Computed values

TM gives LiMgPtAs (space group F-43m) (in the LiMgPtSb lattice) a mean density of states in a window of roughly ±0.2 eV centred on E$_{F}$ of 0.172 states/eV per atom and a mean magnitude of the group velocity on the Fermi surface of 5.969 10⁵ m/s.

HISS predicts that IrIn$_{6}$ (space group P4/mmm) ((110) plane strained biaxially by -3%) has a mean density of states in a window of roughly ±0.2 eV centred on E$_{F}$ of 0.400 states/eV per atom and a mean in-plane normal stress in the tension-positive convention of -3.386 GPa.

HSE predicts that Zr$_{2}$AlIn (space group I4/mmm) has a mean density of states in a window of roughly ±0.2 eV centred on E$_{F}$ of 0.508 states/eV per atom and a mean magnitude of the group velocity on the Fermi surface of 5.745 10⁵ m/s.

r2SCAN+SOC gives W$_{2}$CGe (space group R3m) a mean density of states in a window of roughly ±0.2 eV centred on E$_{F}$ of 0.506 states/eV per atom and a mean magnitude of the group velocity on the Fermi surface of 5.071 10⁵ m/s.

OFR2 predicts that V$_{2}$CO (space group R3m) has a mean density of states in a window of roughly ±0.2 eV centred on E$_{F}$ of 0.701 states/eV per atom and a mean magnitude of the group velocity on the Fermi surface of 2.983 10⁵ m/s.

r²SCAN predicts that Zr$_{6}$GaSb (space group Pm-3) has a mean density of states in a window of roughly ±0.2 eV centred on E$_{F}$ of 1.229 states/eV per atom.

GGA-PBEsol predicts that Ta$_{2}$PtAl$_{3}$ (space group R-3m) has a mean density of states in a window of roughly ±0.2 eV centred on E$_{F}$ of 0.436 states/eV per atom, a modulus of rigidity (Hill average) of 122.5 GPa, a Young's modulus E in the Hill approximation of 302.9 GPa, a C$_{11}$ of 336.1 GPa, a C$_{12}$ of 97.42 GPa and a C$_{13}$ of 117.3 GPa.

HISS+SOC gives La$_{2}$Rh$_{2}$Sb (space group Immm) a mean density of states in a window of roughly ±0.2 eV centred on E$_{F}$ of 0.357 states/eV per atom.

GGA-PBEsol gives Ca$_{2}$Rh$_{2}$Mg (space group Immm) a mean density of states in a window of roughly ±0.2 eV centred on E$_{F}$ of 0.525 states/eV per atom, a modulus of rigidity (Hill average) of 29.61 GPa, a Young's modulus E in the Hill approximation of 77.73 GPa, an isotropic Poisson ratio (VRH) of 0.313, an isotropic aggregate V$_{P}$ of 4.684 km/s and a v$_{t}$ (polycrystal) of 2.445 km/s.

GGA-PBEsol gives HfCuSn (space group P6$_{3}$mc) ([1-100] axis strained by +2%, remaining dimensions unchanged) a mean density of states in a window of roughly ±0.2 eV centred on E$_{F}$ of 0.378 states/eV per atom, an energy relative to the unstrained structure of 4.546 meV/atom and a σ$_{uniaxial}$ (tensile > 0) of 4.007 GPa.

DFT-LDA gives Ba4SbAs (space group P4/mmm) a mean density of states in a window of roughly ±0.2 eV centred on E$_{F}$ of 0.821 states/eV per atom.

r²SCAN gives In$_{3}$AlP$_{2}$N$_{2}$ (space group Cmm2) a mean density of states in a window of roughly ±0.2 eV centred on E$_{F}$ of 0.069 states/eV per atom.

AM05 gives Sr$_{2}$Ru$_{4}$Si$_{2}$AsP (space group Amm2) a mean density of states in a window of roughly ±0.2 eV centred on E$_{F}$ of 0.470 states/eV per atom.

MS-B86bl predicts that Zr$_{2}$W$_{2}$C$_{3}$ (space group R-3m) has a mean density of states in a window of roughly ±0.2 eV centred on E$_{F}$ of 0.359 states/eV per atom.

v2-sregTM gives GaAl$_{3}$N$_{2}$As$_{2}$ (space group Cm) a mean density of states in a window of roughly ±0.2 eV centred on E$_{F}$ of 0.032 states/eV per atom.

r²SCAN predicts that BaIr$_{2}$Cd (space group R-3m) has a mean density of states in a window of roughly ±0.2 eV centred on E$_{F}$ of 0.607 states/eV per atom.

r²SCAN gives MAX-phase Mo$_{2}$GaC a mean density of states in a window of roughly ±0.2 eV centred on E$_{F}$ of 0.537 states/eV per atom.

MS-PBEl gives fluorite-type FeSi$_{2}$ (+3.6% biaxial (001) strain at constant perpendicular cell length) a mean density of states in a window of roughly ±0.2 eV centred on E$_{F}$ of 0.938 states/eV per atom, a mean magnitude of the group velocity on the Fermi surface of 3.889 10⁵ m/s, an energy relative to the unstrained structure of 36.39 meV/atom and a mean in-plane normal stress in the tension-positive convention of 11.66 GPa.

r2SCAN+SOC predicts that SrPbP (space group P4/nmm) has a mean density of states in a window of roughly ±0.2 eV centred on E$_{F}$ of 0.291 states/eV per atom.

LAK predicts that TiMo3 (space group Cmcm) has a mean density of states in a window of roughly ±0.2 eV centred on E$_{F}$ of 0.748 states/eV per atom.

BLYP gives SrAg$_{2}$Ga (space group R-3m) (uniaxial [1-100] strain of -0.8%) a mean density of states in a window of roughly ±0.2 eV centred on E$_{F}$ of 0.518 states/eV per atom and a mean magnitude of the group velocity on the Fermi surface of 6.515 10⁵ m/s.

r²SCAN predicts that ScTiAu$_{2}$ (space group Pmma) has a mean density of states in a window of roughly ±0.2 eV centred on E$_{F}$ of 0.749 states/eV per atom, a degree of spin polarisation around E$_{F}$ of 20.97 % and a highest spin moment of any atom of 0.605 μ_B.

DFT-LDA predicts that Hf$_{2}$RuRh (space group Fm-3m) has a mean density of states in a window of roughly ±0.2 eV centred on E$_{F}$ of 0.724 states/eV per atom.

DFT-LDA predicts that TaIr (space group I41/amd) has a mean density of states in a window of roughly ±0.2 eV centred on E$_{F}$ of 0.592 states/eV per atom and a mean magnitude of the group velocity on the Fermi surface of 4.806 10⁵ m/s.